Ag2CuNbTe4 (P-42m, #111)
functional: B1WC
calculated smallest direct gap: 2.175 eV

Ca2ZnTe3 (P-3m1)
functional: DFT-HSE06
remark: doubtful: it includes the strain energy of another functional's geometry
energy of formation: -1.26 eV/atom

ScRhCoCd (Imm2, #44)
functional: DFT-HSE06
remark: doubtful
volume: 16.6 Å³/atom

Ti3C (R-3c, #167), on the lattice of Ti3O
functional: DFT-r2SCAN
mean distance to the nearest neighbour: 2.079 Å
mean distance from the C site to its 6 nearest neighbours: 2.079 Å